Simulation summary

## reduced-density amorphous InGaZnO4 (ρ = 5.24 g cm⁻³), O atom (bonded to 1 Ga and 3 Zn at 1.95 to 2.12 Å), quenched, defect-free, sample ID 8
LAK on r2SCAN geometries results
remark: such values missed their lab check; a learned potential made the glass
quadrupole coupling C_Q of ¹⁷O: -2.46 MHz

## amorphous indium gallium oxide with an atomic In:Ga ratio of 3:1, O atom (bonded to 2 In and 1 Ga; to 3 In and 1 Ga without the defect; 2.91 Å from the defect) at an O vacancy (charge +2; the missing O was bonded to 3 In; nearest metals In at 2.3 Å, In at 2.4 Å, In at 2.5 Å, In at 2.8 Å and Ga at 3.7 Å)
HSE06 on r2SCAN geometries results
remark: such values missed their lab check; a learned potential made the glass
quadrupole coupling C_Q of ¹⁷O: 4.61 MHz

## amorphous indium gallium oxide with an atomic In:Ga ratio of 1:5, O atom (neighbours Ga at 1.85 Å (which has 4 O), Ga at 1.99 Å (5 O), In at 2.15 Å (6 O); 2.32 Å from the defect) at interstitial H (charge -1; as H on metal; nearest metals Ga at 1.6 Å, Ga at 2.0 Å, Ga at 2.4 Å, In at 3.1 Å and Ga at 3.2 Å)
HSE06 on r2SCAN geometries results
remark: such values missed their lab check; a learned potential made the glass; usually not the lowest form at this charge
quadrupole coupling C_Q of ¹⁷O: 5.94 MHz
field-gradient asymmetry η: 0.83

## amorphous Ga-Zn oxide (Ga:Zn = 1:2), O atom (bonded to 2 Ga and 2 Zn; 2.52 Å from the defect) at an O vacancy holding one H (charge -1; as H on metal; the missing O was bonded to 1 Ga and 3 Zn; nearest metals Zn at 1.5 Å, Zn at 1.6 Å, Zn at 1.8 Å, Zn at 2.0 Å and Zn at 3.3 Å)
r²SCAN results
remark: such values missed their lab check; a learned potential made the glass; metals trap two of the electrons, and in HSE06 such forms are almost never as stable as charge +1
quadrupole coupling C_Q of ¹⁷O: -2.82 MHz
field-gradient asymmetry η: 0.57